Calculated properties

AgMg2Eu in Cmcm, orthorhombic by DFT (PBEsol) -> average volume per atom 24.5 A^3/atom
CdPb4Te5 in I4/m, tetragonal by BLYP -> average volume per atom 37.0 A^3/atom
WTa5 in Cmmm, orthorhombic by DFT (PBEsol) -> average volume per atom 17.3 A^3/atom
BaAl2C2 in P-3m1 by r²SCAN+SOC -> average volume per atom 15.3 A^3/atom